First-principles data

With LAK on r²SCAN geometries, we obtain for an O atom (bonded to 3 In; 1.86 Å from the defect) at interstitial H (charge +1; as a hydroxyl; nearest metals Ga at 2.5 Å, In at 2.7 Å, In at 2.8 Å, Ga at 3.1 Å and In at 3.1 Å) in amorphous oxide of In and Ga in the atomic ratio 2:1 (remark: such values missed their lab check; a learned potential made the glass; includes a lasting rearrangement of the glass) a nuclear quadrupole coupling constant C_Q of ¹⁷O of 2.57 MHz. With HSE06 on r²SCAN geometries, we obtain for an O atom (bonded to 3 In and 2 Zn at 2.06 to 2.51 Å) in a-InGaZnO (In:Ga:Zn = 3:2:1) (defect-free, quenched sample 6) (remark: such values missed their lab check; a learned potential made the glass; the sign means little, as η is near 1) a nuclear quadrupole coupling constant C_Q of ¹⁷O of 1.25 MHz.